optB88-vdW//r2SCAN+rVV10 run on clean (110) surface of molybdenum, reaction MoO2Cl2 → MoO2Cl2* (between the inhibitors) at a full inhibitor layer of hexafluoroacetylacetone (enol) (bound by Hhfac → C5HO2F6* + ½ H2; 2.6 per nm²), 1.54 nm² cell (remark: not checked against measurements; the inhibitors move aside, over an unknown barrier) finished: ΔE, separated reactants → adsorbed products = -1.81 eV
r2SCAN+rVV10//rev-vdW-DF2 run on surface reaction SiO(ads) → O(ads) + Si(ads) on Ru(10-11) (remark: not checked against measurements) finished: reaction energy E_rxn, non-interacting separate adsorbates = -0.68 eV
r2SCAN+rVV10//rev-vdW-DF2 run on the reaction Cu(hfac)2* → Cu(hfac)* + hfac* on Cu(111), hfac: hexafluoroacetylacetonate (remark: this method puts whole depositions too far uphill) finished: reaction energy E_rxn, non-interacting separate adsorbates = -0.01 eV
r2SCAN+rVV10 run on otherwise clean pseudomorphic Si0.5Ge0.5(001)-2×1 on Si (−2.0% in-plane strain), reaction CH2* → CH* + H* (decomposition of an adsorbed fragment; the group's H moves to a surface Si atom that is two bonds from its site) bridging the two atoms of one dimer (Si and Si), 2.36 nm² cell (remark: not checked against measurements; one random arrangement of the alloy) finished: reaction energy (negative = exothermic) = 0.39 eV, reaction energy into the product at the optimal site identified = 0.25 eV
RPBE//rev-vdW-DF2 run on the reaction Al(CH3)3Br* → Al(CH3)3* + Br* on W(110) (remark: this method puts whole depositions too far uphill; a bond is so stretched that an adsorbate may be little more than its pieces) finished: reaction energy E_rxn, non-interacting separate adsorbates = 0.07 eV
RPBE//rev-vdW-DF2 run on surface dissociation step CH2C(NH)NH2* + * → CH2C(N)NH2* + H* on Ni/Si-terminated NiSi(111) (remark: not checked against measurements) finished: reaction energy E_rxn, non-interacting separate adsorbates = -0.39 eV
r2SCAN+rVV10 run on amorphous SiO2 with 4.1 OH/nm², reaction O-H* + Hf(NEtMe)4 → O-Hf(NEtMe)3* + HNEtMe (Hf(NEtMe)4 = tetrakis(ethylmethylamido)hafnium) at a full inhibitor layer of acetic acid (bound by AcOH + OH* → C2H3O2* + H2O; 3.4 per nm²), less one molecule per cell,, 1.45 nm² cell (remark: not checked against measurements; one patch of a glass that a learned potential made; the slab has a lower form) finished: ΔE, separated reactants → adsorbed products = -2.20 eV
rev-vdW-DF2 run on reaction Rh(acac)(cod)* + O* → Rh(cod)* + CH3C(O)2CHC(CH3)O* on Rh(211), acac: acetylacetonate, cod: 1,5-cyclooctadiene (remark: this method puts whole depositions too far uphill) finished: reaction energy E_rxn, non-interacting separate adsorbates = -0.50 eV